First-principles data

r2SCAN+rVV10 run on MoRb2O2S2 [C2/c] finished: one-dimensional rms displacement of Rb atoms at 298 K = 0.155 angstrom, one-dimensional rms displacement of Mo atoms at 298 K = 0.128 angstrom, one-dimensional rms displacement of O atoms at 298 K = 0.156 angstrom, one-dimensional rms displacement of S atoms at 298 K = 0.153 angstrom
r2SCAN+rVV10 run on VCuK2S4 [Fddd] finished: formation energy from the elements = -1.2 eV per atom
DFT (r2SCAN) run on AlY3O6 [Cmc21], calculated at 600 K finished: single-grain lattice thermal conductivity κl (a axis, 100 nm grain) = 2.3 W/(m K), κL ∥ b (within one 100 nm grain) = 1.9 W/(m K), c-axis lattice thermal conductivity of a single 100 nm grain = 2.9 W/(m K)
DFT (r2SCAN) run on ordered Hf0.75Zr0.25O2 [P-1] finished: temperature coefficient of the valence band edge at 300 K (fixed lattice) = 0.35 meV/K, fixed-lattice zero-point renormalisation of the valence band edge = 263 meV, VB edge energy shift ΔEv at 300 K excluding lattice expansion = 319 meV
r2SCAN+rVV10 and HSE06 run on C14H8CuF4N4O4 [P-1] finished: frequency of the strongest IR mode = 3278 1/cm, integrated intensity of the strongest infrared absorption band = 3232 km/mol, total integrated IR intensity = 11747 km/mol, highest polar longitudinal optical phonon frequency = 3312 1/cm
DFT (r2SCAN) run on Cu (copper), calculated at 300 K finished: frequency at 50% cumulative lattice thermal conductivity = 140 1/cm, frequency at 90% cumulative lattice thermal conductivity = 195 1/cm
r2SCAN+rVV10 run on KAlTe2 [I4/mcm], at 300 K finished: cubic anharmonic force as a percentage of the harmonic force at classical thermal displacements = 21, percentage contribution of four-phonon processes to the scattering of heat-carrying phonons = 19, coherence contribution to lattice thermal conductivity in percent = 3
HSE06 with spin–orbit coupling run on Ba4OCl6 [P63mc], electrons finished: max. power factor/τ (Seebeck magnitude ≥ 100 μV/K, T = 300 K) = 2.7 ×10¹⁰ W/(m K² s), max. power factor/τ (Seebeck magnitude ≥ 100 μV/K, T = 600 K) = 13 ×10¹⁰ W/(m K² s)
DFT (r2SCAN) run on BiO2 (bismuth tetroxide) [I41/amd] (remark: has imaginary modes) finished: maximum imaginary frequency in the phonon spectrum (given as negative) = -157 1/cm
DFT (r2SCAN) run on Sn3CuZr5 [P63/mcm] finished: phonon free energy Fph(50 K) = 26 meV atom⁻¹, phonon free energy Fph(100 K) = 21 meV atom⁻¹, phonon free energy Fph(200 K) = -1 meV atom⁻¹, phonon free energy Fph(298 K) = -34 meV atom⁻¹, phonon free energy Fph(600 K) = -179 meV atom⁻¹, phonon free energy Fph(1000 K) = -431 meV atom⁻¹
DFT (r2SCAN) run on Y2CaO4 [Fd-3m], calculated at 300 K finished: frequency below which phonons contribute 50% of κL in 100 nm grains = 88 1/cm, frequency below which phonons contribute 90% of κL in 100 nm grains = 237 1/cm
HSE06 with spin–orbit coupling run on AlSr3O4F [I4/mcm], free holes finished: absolute Seebeck coefficient S(T = 900 K) at doping level N = 1e+18 cm⁻³ = 794 μV/K, absolute Seebeck coefficient S(T = 900 K) at doping level N = 1e+19 cm⁻³ = 596 μV/K, absolute Seebeck coefficient S(T = 900 K) at doping level N = 1e+20 cm⁻³ = 398 μV/K, absolute Seebeck coefficient S(T = 900 K) at doping level N = 1e+21 cm⁻³ = 200 μV/K
r2SCAN+rVV10 run on Zr2Ba3S7 [P42/mnm] finished: largest phonon frequency in the Brillouin zone = 443 1/cm, first moment of the normalized phonon density of states = 166 1/cm, Debye temperature θD from the average phonon frequency = 319 K, largest phonon band gap = 27 1/cm, ZPVE = 30.9 meV atom⁻¹, specific heat cv at 298 K = 0.341 J/(g K)
DFT (r2SCAN) run on Sn2Ag3Si3P6 [I-43m], Sn 3d XPS peak, reference: white tin, in space group 141 finished: core-level-to-VBM binding energy difference = 485.76 eV, XPS binding energy shift = 0.86 eV, initial-state shift = 0.43 eV, core-level shift due to final-state effects = 0.43 eV
r2SCAN+rVV10 and r2SCAN run on AuAgBaGeSe4 [C2] finished: elastic stiffness constant C46 = -4.1 GPa
DFT (r2SCAN) run on AlTl2F5 [Cmcm] finished: formation energy from the elements = -2.9 eV per atom